{"formula": "α-Sc", "case": "at 6 GPa", "xc": "r2SCAN", "calculated bandgap energy [eV]": 0.00, "experimental value": "Sc (P63/mmc) at ambient pressure: band gap 0 eV (a metal, no gap)"}
{"formula": "NbWV2O8", "sg": "Cmm2, No. 35", "case": "+2.4% biaxial strain in the (100) plane", "xc": "SevenNet-0 (machine-learned potential)", "remark": "doubtful: it relaxed to a cell whose proportions differ from the given one's by over 8%", "atomic volume [A^3/atom]": 12.0}
{"formula": "Cd2Zn3SeTe4", "sg": "R3m, No. 160", "case": "at 1 GPa", "xc": "r2SCAN", "atomic volume [A^3/atom]": 29.3}
{"formula": "GaAlO3", "sg": "Cm, No. 8", "xc": "PBE", "ρ_calc [g/cm³]": 4.657, "nearest-neighbor distance averaged over all atoms [angstrom]": 1.842, "lattice parameter a [angstrom]": 12.22, "cell parameter along the b axis [angstrom]": 3.011, "c [angstrom]": 5.772, "interaxial angle β in the conventional cell [degrees]": 103.8}
{"formula": "Sb2Te3", "case": "2D sheet", "xc": "PBE", "remark": "doubtful", "directional harmonic mean hole mass ⟨1/m_h*⟩⁻¹ [m0]": 0.500}
{"formula": "Ti3Mo3Al4", "sg": "Amm2, No. 38", "xc": "PBEsol", "density of states N(E) averaged over approximately E_F ± 0.2 eV [states/eV per atom]": 0.434}
{"formula": "YAl3N4", "sg": "Cmmm, No. 65", "case": "+3% biaxial strain in the (001) plane, other dimensions held", "xc": "MACE-MPA-0+D3(BJ) (machine-learned potential)", "strain energy E_s [meV per atom]": 29.79, "mean in-plane stress σ_∥ (positive = tensile) [GPa]": 14.95}
{"formula": "Ru4GeSi3", "sg": "R3, No. 146", "xc": "PET-OMAD-S+D3(BJ) (machine-learned potential)", "lowest optical phonon frequency at Γ (imaginary shown as negative) [1/cm]": 132.4}
{"formula": "LiAsO3", "sg": "R-3c, No. 167", "case": "+0.5% biaxial strain in the (0001) plane", "xc": "RPBE", "remark": "doubtful", "directional harmonic mean hole mass ⟨1/m_h*⟩⁻¹ [m0]": 1.556}
{"formula": "CoNi3O4", "sg": "Cmmm, No. 65", "case": "+2% uniaxial strain along [001]", "xc": "HSEsol", "maximum site-projected spin moment [μ_B]": 2.621}
{"formula": "Cu2ZnO4", "sg": "I41/a, No. 88", "xc": "r2SCAN", "atomic volume [A^3/atom]": 10.2}
{"formula": "ZnIn2Se4", "sg": "I-4, No. 82", "case": "+2.25% biaxial strain in the (001) plane", "xc": "HSE06", "calculated minimum vertical band gap [eV]": 1.906, "experimental value": "unstrained ZnIn2Se4 (thiogallate, I-4): smallest direct gap 1.82 eV (300 K, optical)"}
{"formula": "calcite-type FeBO3", "sg": "R-3c", "case": "spins ferromagnetic", "xc": "LDA", "density of states N(E) averaged over approximately E_F ± 0.2 eV [states/eV per atom]": 0.881, "spin polarization P close to the Fermi level [%]": -45.28, "maximum site-projected spin moment [μ_B]": 3.559, "experimental value": "FeBO3 (R-3c): ordered moment 4.7 μB (for Fe, 77 K)"}
{"formula": "Fe6CoPt", "sg": "P4/mmm, No. 123", "case": "+1% biaxial strain in the (001) plane", "xc": "PBEsol", "(001) out-of-plane strain [%]": -1.336}
{"formula": "AlGa2SbAs2", "sg": "P3m1, No. 156", "case": "+2% biaxial strain in the (10-10) plane", "xc": "PBEsol", "strain energy E_s [meV per atom]": 7.141, "mean in-plane stress σ_∥ (positive = tensile) [GPa]": 2.390}
{"formula": "PbI2", "case": "2D sheet", "xc": "rSCAN", "ionization potential [eV]": 6.74}
{"formula": "BaPb3", "sg": "Pm-3m", "xc": "r2SCAN", "lowest optical phonon frequency at Γ (imaginary shown as negative) [1/cm]": -57.87}
{"formula": "La2MnVO6", "sg": "P4/mmm", "xc": "PBE", "E_form [eV atom⁻¹]": -2.74}
{"formula": "PbS", "case": "sheet", "xc": "PBEsol", "EA [eV]": 2.88}
{"formula": "B2NP", "sg": "R3m", "case": "+2.4% uniaxial strain along [0001], other dimensions held", "xc": "PBEsol", "lowest optical phonon frequency at Γ (imaginary shown as negative) [1/cm]": 295.6}
{"formula": "HfZr2N3", "sg": "P-3m1, No. 164", "case": "+2.25% uniaxial strain along [0001], other dimensions held", "xc": "PBEsol", "density of states N(E) averaged over approximately E_F ± 0.2 eV [states/eV per atom]": 0.318}
{"formula": "In3GaN4", "sg": "P3m1, No. 156", "xc": "r2SCAN", "calculated minimum vertical band gap [eV]": 0.278}
{"formula": "Na2ZnSnO4", "sg": "P-1", "xc": "PBEsol", "calculated bandgap energy [eV]": 1.87}
{"formula": "Ga4P3As", "sg": "Amm2, No. 38", "case": "at 6 GPa", "xc": "PBE", "directional harmonic mean hole mass ⟨1/m_h*⟩⁻¹ [m0]": 0.194}